When AgYBaS₃ in P2₁/m is calculated with r2SCAN+rVV10, the V/N is 24.9 Å³ per atom.